Formula & Space group & Method & Remark & Maximum zone-center phonon frequency (no LO-TO splitting) [1/cm] \\
\hline
orthorhombic AlRbS2 & Ama2 & DFT (PBEsol) & without LO-TO splitting & 530 \\